{"compound": "IrZrAs", "space_group": "#44", "system": "neutral interstitial As, supercell of 24 atoms", "method": "revTPSS", "DOS near E_F (about ±0.4 eV) [states/eV per atom]": 0.409}
{"compound": "CrMoNb6", "space_group": "#139", "system": "Sb substitutional on Cr, 1/4 substitution", "method": "r²SCAN", "DOS near E_F (about ±0.4 eV) [states/eV per atom]": 1.015}
{"compound": "Al4CuIrRu2", "space_group": "#123", "system": "Ga substitutional on Al, 1/16 substitution", "method": "r²SCAN", "DOS near E_F (about ±0.4 eV) [states/eV per atom]": 0.296}
{"compound": "Zr2TiMo3N6", "space_group": "P312", "system": "neutral Zr-on-Mo antisite (site 1 of 3), 36-atom cell", "method": "OFR2", "DOS near E_F (about ±0.4 eV) [states/eV per atom]": 0.334}
{"compound": "ZnPd2Y3", "space_group": "#164", "method": "HSE06", "DOS near E_F (about ±0.4 eV) [states/eV per atom]": 0.532}
{"compound": "Mo2W3Ta2", "space_group": "#12", "method": "HSE06", "DOS near E_F (about ±0.4 eV) [states/eV per atom]": 0.392}
{"compound": "Fe5Al2Si", "space_group": "Fmmm", "system": "Ga substituting for Al, 1 in 8", "method": "r²SCAN", "remark": "doubtful: the cells may be in different spin or electronic states, so their differences needn't come from the stated change", "DOS near E_F (about ±0.4 eV) [states/eV per atom]": 0.595, "cell spin magnetic moment [μB]": 0.003, "highest spin magnetic moment among all atomic sites [μB]": 2.610}
{"compound": "Bi3Se4", "space_group": "R-3m", "method": "BEEF-vdW", "DOS near E_F (about ±0.4 eV) [states/eV per atom]": 0.369}
{"compound": "FeVP", "space_group": "#62", "method": "optB86b-vdW", "DOS near E_F (about ±0.4 eV) [states/eV per atom]": 0.788}
{"compound": "PaP2", "space_group": "#129", "system": "Sr substitutional on Pa, 1/8 substitution", "method": "PBEsol", "remark": "doubtful", "DOS near E_F (about ±0.4 eV) [states/eV per atom]": 0.589}
{"compound": "V4Pt5Pd", "space_group": "P4/mmm", "system": "Ir substituting for Pt (site 3 of 3), 20% Ir", "method": "r²SCAN", "DOS near E_F (about ±0.4 eV) [states/eV per atom]": 0.791}
{"compound": "Fe5Si3", "space_group": "#229", "expt.": "Fe5Si3 (D8_8 (Mn5Si3 type), P63/mcm): ordered moment 1.55 μB (for Fe, 0 K, 6g site)", "method": "PBEsol", "DOS near E_F (about ±0.4 eV) [states/eV per atom]": 0.629, "spin polarisation near the Fermi level [%]": 24.98, "highest spin magnetic moment among all atomic sites [μB]": 2.399, "MAE per atom (> 0 for easy axis) [meV atom⁻¹]": 0.000, "magnetocrystalline anisotropy energy per unit volume (positive values favor an easy axis) [MJ/m³]": 0.000, "M_orb for the most magnetic atomic species [μB]": 0.001}
{"compound": "AlIrV6", "space_group": "#200", "method": "rSCAN", "DOS near E_F (about ±0.4 eV) [states/eV per atom]": 0.893}
{"compound": "HfTiSe2Te2", "space_group": "P-3m1", "method": "MS1", "DOS near E_F (about ±0.4 eV) [states/eV per atom]": 0.412}
{"compound": "VIr6Rh", "space_group": "P4/mmm", "system": "neutral H interstitial, 32-atom cell", "method": "r²SCAN", "DOS near E_F (about ±0.4 eV) [states/eV per atom]": 0.854}
{"compound": "NbSn3TiS10", "space_group": "#156", "method": "HSEsol", "DOS near E_F (about ±0.4 eV) [states/eV per atom]": 0.170}